1. MoCrB4 (space group R-3m): r2SCAN mean atomic volume 9 Å3/atom
2. GdRhC6 (space group R-3m): r2SCAN maximum local moment m_max 7.02 μ_B, magnetisation μ0M 0.00 T, abs(P(EF)) 0.0 %, FM stabilisation energy against the most favourable competing order -13 meV per magnetic atom